With HSE06, we obtain for PbCd2S3 in Cc (Cc ordered phase) a calculated bandgap energy of 2.65 eV.

With PBE+D3(BJ), we obtain for orthorhombic MgGeN2 ((001) biaxial strain, ε = -1%) a volume of 11.9 Å^3/atom.

With optB88-vdW, we obtain for TiSi2O6 in C222 ((100) biaxial strain, ε = -2.25%) a volume of 15.4 Å^3/atom.

Calculations on Cu2GaAlO4 in P-3m1 with LDA (remark: doubtful) yield a hole conductivity effective mass (directional harmonic mean) of 4.174 mₑ.

Calculations on LaGaO3 in Imma (under uniaxial strain of +1.5% in the [001] direction) with LDA (VWN) (remark: doubtful) yield a hole conductivity effective mass (directional harmonic mean) of 1.548 mₑ.

Calculations on In2CTe in R3m ((0001) biaxial strain, ε = -2%) with PET-MAD-S 1.6 (machine-learned potential) yield a volume of 24.1 Å^3/atom.

Calculations on Pt3S2Se4 in C2/m with PBE+D3(BJ) yield a formation enthalpy of -0.40 eV/atom.

Calculations on Ba2SiN2Cl2 in C2/m with LDA yield an electron band mass of 0.46 mₑ.

Calculations on Ga2AlN2Sb in P3m1 with MACE-MPA-0 (machine-learned potential) yield a formation enthalpy of -0.50 eV/atom.

With PBE, we obtain for a sheet of HfZrTiSe6 (+2.4% biaxial strain in its plane) an E_vac − E_VBM of 5.61 eV.

Calculations on Ag2CO3 in P21/m (under uniaxial strain of -2.4% in the [010] direction) with WC (remark: doubtful) yield a hole conductivity effective mass (directional harmonic mean) of 1.189 mₑ.

Calculations on MgGa3 in Pm-3m with MACE-MPA-0 (machine-learned potential) yield a modulus of rigidity (Hill average) of 10.75 GPa, an E_Hill of 29.93 GPa, an elastic constant C11 of 60.50 GPa, an elastic constant C12 of 39.60 GPa, an elastic constant C44 of 10.95 GPa and a ν_H of 0.393.

Calculations on AlNO4 in P3221 with PBEsol yield a lowest q = 0 optical phonon frequency ν_opt (minus sign if imaginary) of 87.69 cm⁻¹, an average electronic part of the relative permittivity of 3.003, a mean long-wavelength refractive index of 1.733 and a Δn (n_e − n_o) of 0.029.

Calculations on YSc2In2N5 in Immm with PBEsol (remark: doubtful) yield an electron band mass of 0.64 mₑ.

Calculations on ordered Sn0.25Si0.75O2 in C2/m with HSE06@PBE yield a calculated E_g^dir of 5.366 eV.

Calculations on Ga2PBr in R3m with PBE0@PBE yield a calculated bandgap energy of 2.53 eV.